DFT results

At the LAK on r²SCAN geometries level, an O atom (bonded to 1 In, 1 Ga and 1 Zn at 1.81 to 2.13 Å) in reduced-density amorphous InGaZnO4 (ρ = 4.75 g cm⁻³) (defect-free, melt-quenched sample 8) (remark: such values missed their lab check; a learned potential made the glass) shows a ¹⁷O quadrupole coupling constant (C_Q) of 5.22 MHz.

According to B2GP-PLYP-D3(BJ)//ωB97X-D3(BJ), the gas-phase dissociative ionization e⁻ + Zn(dmae)2 → Zn(dmae) + dmae⁺ (rearranged) + 2 e⁻ (dmae: 2-dimethylaminoethoxo) (remark: not checked against measurements) has a thermochemical onset at 0 K of 9.10 eV.

According to ωB97M-V//ωB97X-D3(BJ), the gas-phase dissociation InMeBr2⁺ → InBr2 + CH3⁺ (remark: not checked against measurements) has a 0 K dissociation energy of 2.83 eV.

According to r²SCAN-D4//ωB97X-D3(BJ), the gas-phase dissociation GeMe3F → GeMe2F + CH3 (remark: not checked against measurements) has a D_0 of 3.20 eV.

At the r2SCAN level, near-interface oxygen vacancy in a-SiO2/a-InGaZnO4 (0.3 Å into the amorphous SiO2 from interface 1, total charge 0, reaction: the O vacancy + H2 → 2 H on its cations) (remark: one path at one site in one model; may include a change elsewhere in the stack; not checked against measurements) shows an activation energy of the forward reaction of 1.29 eV, a reverse energy barrier of 2.19 eV and a reaction energy (negative = exothermic) of -0.90 eV.

According to r²SCAN+rVV10, the reaction HfCp(NMe2)3 → C11H22HfN3* + H* (by C-H scission; HfCp(NMe2)3 = (cyclopentadienyl)tris(dimethylamido)hafnium) at a full inhibitor layer of diethyl sulfide (bound by Et2S → C4H9S* + ½ H2; 2.7 per nm²), less one molecule per cell, on bare Cu(111) surface (1.48 nm² surface unit cell) (remark: not checked against measurements; an unconfirmed saddle) has a transition-state level, with the zero of energy at the separated reactants of -0.13 eV, an ETS − EIS, with the adsorbed state as initial state (IS) of 0.86 eV and a change in transition-state energy due to the inhibitor (inhibited − uninhibited, most favorable site on each) of 0.51 eV.

At the transition-state theory on HSE06-D3(BJ)//r²SCAN+rVV10 level, the reaction [C4H7O2]* + MoO2Cl2 → Cl* + [C4H7O2]MoO2Cl* at a full inhibitor layer of butanoic acid (bound by nPrCOOH + OH* → C4H7O2* + H2O; 4.5 per nm²) on non-crystalline Al2O3 with 7.2 surface OH groups per square nanometer (10 Pa gas pressure, 1.11 nm² cell) (remark: not checked against measurements; an unconfirmed saddle; one patch of a glass that a learned potential made; the slab has a lower form; with estimated vibrations) shows a log10 k_fwd (k_fwd in s⁻¹, adsorbed reactant) at 400 °C of 2.6.

According to r²SCAN+rVV10, wz-GaN with a cation-site La concentration of 8.33% ((0001)-oriented film at -1% biaxial strain, single Ga44La4N48 special quasirandom structure) has a ρ of 6.283 g/cc, an effective polar phonon frequency perpendicular to the c axis of 513 cm^-1 and an effective polar phonon frequency for E ∥ c of 484 cm^-1.

According to scalar-relativistic MP2, a free pair of neutral silicon and osmium atoms (unrestricted formalism, lowest electronic state obtained) (remark: unlike r2SCAN's) has a net number of unpaired electrons at 0.6 Å of 0.00, a net number of unpaired electrons at 1.8 Å of 0.00 and a net number of unpaired electrons at 2 Å of 0.00.

At the HSE06 level, the Ta(i) defect in c-elemental silicon (charge 0, spin 1/2, about C3v symmetry, nucleus: Si with 4 Si at 2.32 to 2.40 Å and 1 Ta at 2.52 Å, 2.52 Å from the atom with the most spin) (remark: sensitive to the k-mesh) shows a spin density integrated over the atom's Voronoi cell of 0.018 electrons, a s-projected spin magnetization within the atom's PAW sphere of -0.003 electrons, a net p-electron spin within the atom's projector augmented-wave sphere of -0.013 electrons and a Nd↑ − Nd↓ in the atom's PAW sphere of 0.014 electrons.

At the r²SCAN on r²SCAN+rVV10 geometries level, a C atom (in C5H13O2Si; bonded to 3 H and C) of the adsorbed product of the step O-H* + Si(nPr)(OMe)3 → O-Si(nPr)(OMe)2* + MeOH on low-cristobalite SiO2 (101) facet terminated by single silanols at 4.9/nm² (θ = 0.61 nm⁻²) (remark: the product may have lower forms) shows an initial-state Bader charge of C (no core hole) of 0.03 e, a final-state Bader charge of C, including the core-hole charge of -1.08 e and an adsorbate Bader electron gain in the core-hole state (overstates charge transfer) of 0.06.

At the transition-state theory on ωB97M-V//r²SCAN+rVV10 level, the reaction [C2H3O2]* + Hf(NMe2)4 → NMe2* + [C2H3O2]Hf(NMe2)3* (Hf(NMe2)4 = tetrakis(dimethylamido)hafnium) at a full inhibitor layer of acetic acid (bound by AcOH + OH* → C2H3O2* + H2O; 4.5 per nm²), less one molecule per cell, on hydroxylated monoclinic ZrO2(-111) with 4.5 bridging OH nm⁻² (10 Pa gas pressure, 1.33 nm² cell) (remark: not checked against measurements; an unconfirmed saddle; with estimated vibrations) shows a log10 k_fwd (k_fwd in s⁻¹, adsorbed reactant) at 250 °C of 1.9.

At the RPBE on rescaled r²SCAN geometries level, a freestanding 1.18-nm-thick (001)-oriented thin film of tetragonal niobium monoarsenide (space group No. 109) (thickness: 8 atomic layers, termination: asymmetric (Nb on top), adsorbate: N (ordered, top side only), coverage: 8.3 atoms/nm²) shows a density of states at the Fermi energy per conductor atom of 0.540 states/(eV atom).

According to ωB97M-V/C-PCM//B3LYP-D4, the aqueous cleavage of the Si-O bond of Si(OSiH3)2(NH2)-OSiH3 (a cluster model of silicon oxynitride) by water (3 further explicit waters, in pure water, associative path) (remark: this method missed its lab check) has a relative Gibbs energy of the pre-reactive complex (25 °C, separated reactants as zero) of 29.8 kJ/mol, a G_rel of the 1st TS (Si–O formation with 3-fold H transfer, 25 °C, separated reactants as reference) of 91.4 kJ/mol, a ΔG of the adduct intermediate with respect to the separate reactants at 25 °C of -1.7 kJ/mol, a relative Gibbs energy of TS2 (Si-O cleavage and H transfer, 25 °C, separated reactants = 0) of 73.9 kJ/mol and a Gibbs energy ΔG of the post-reactive complex relative to the reactants at infinite separation (25 °C) of 12.9 kJ/mol.

According to optB88-vdW//rev-vdW-DF2, the reaction Ir(C2H4)2(Cp)* + O* → Ir(cyclo[CCHCHCHCH])(C2H4)2* + OH* on Ir(111) (remark: the same calculation in rev-vdW-DF2 missed its lab check; a lower path, on which other bonds change too, may exist) has an E_act vs. separately adsorbed reactants of 0.65 eV.

At the r²SCAN+rVV10 on rev-vdW-DF2 geometries level, an ordered monolayer of the thiol C11H24S (R-SH → RS* + ½ H2, R = undecyl) on pristine Pt(111) (remark: not checked against measurements; a small difference, which magnifies errors) shows an incremental reaction energy per added molecule (3.75 → 4.28 nm⁻², negative if exothermic) of -1.9 eV and an incremental reaction energy per added molecule (4.28 → 5.00 nm⁻², negative if exothermic) of -1.6 eV.